With r2SCAN meta-GGA, we obtain for KScSi2O6 [C2/c] a shear modulus of 69 GPa and a Young's modulus E of 173 GPa.
Calculations on I2 Sc2 Si1 [R-3m, No. 166] with r2SCAN+D4 yield a shear modulus of 16 GPa and a Young's modulus E of 41 GPa.
Calculations on Pb1 Sc2 Te4 [C2/m, No. 12] with r2SCAN+rVV10 yield a shear modulus of 21 GPa and a Young's modulus E of 53 GPa.
Calculations on Cu7Ge [Fm-3m] with r2SCAN meta-GGA yield a shear modulus of 49 GPa and a Young's modulus E of 133 GPa.